Computed values

* PbMgSeTe (Pmn21): LC-ωPBE calculated band gap 5.77 eV
* In (I4/mmm): PBEsol density 7.457 g/cm³, mean distance to the nearest neighbour 3.190 Å, lattice constant a 3.190 Å, lattice constant c 5.026 Å, mean distance from the In site to its 6 nearest neighbours 3.252 Å; vs expt.: density = 7.3 g/cm³ (face-centred tetragonal, 293.2 K), a = 4.594 Å (A6, 293 K)
* Rb5AuO2Se (P4/mmm): evGW0@r2SCAN calculated smallest direct gap 2.780 eV
* Ca2MgPd4Al3 (P-4m2): MACE-MPA-0 (machine-learned potential) bulk modulus 70 GPa
* TaNbSi3C5 (P3m1), -1% uniaxial strain along [1-100]: r2SCAN volume 11.9 Å³ per atom
* YTi2N3 (I4/mmm), +1% (001) biaxial strain: PBEsol (remark: doubtful: the average over energy may be far from the value at the Fermi level itself, and can even change the other way) density of states within about 0.2 eV of the Fermi level 0.404 states/eV per atom
* Sc2CI2 (P-3m1), -1.5% biaxial strain in the (0001) plane: vdW-DF3-opt1 volume 22.0 Å³ per atom
* AlSb (Pa-3): PET-OMat-S (machine-learned potential) Vickers hardness (empirical estimate) 3.601 GPa, longitudinal speed of sound in a polycrystal 4.146 km/s, transverse speed of sound in a polycrystal 2.303 km/s, elastic Debye temperature 253.1 K; vs expt.: AlSb (F-43m): longitudinal speed of sound = 4.85 km/s (298 K), transverse speed of sound = 2.84 km/s; AlSb (sphalerite, F-43m): microindentation hardness = 400 kgf/mm², or 3.92 GPa (50 g load); AlSb (zincblende, F-43m): Debye temperature = 292 K (300 K)
* Ca2SrCuO4 (Cmmm): TPSS density of states within about 0.2 eV of the Fermi level 0.090 states/eV per atom
* Zr4BN3 (Pm-3m), under 2 GPa pressure: r2SCAN+SOC volume 12.5 Å³ per atom
* CH3Cl (Cmc21), under 3 GPa pressure: HSE06+D3 volume 9.9 Å³ per atom
* ZnTiGa2 (P4/mmm), in the unit cell of MgTiGa2: WC bulk modulus 73 GPa